Simulation summary

Cs4CrS4 (P-42_1c) by GGA-PBE -> calculated density 3.41 g/cm3, formation energy ΔE_cp relative to the most competing phases -51 meV/atom, cohesive energy E_c 3.15 eV per atom
YCuGeS3 (Cmcm) by HSE -> mean atomic volume 19.9 Å3/atom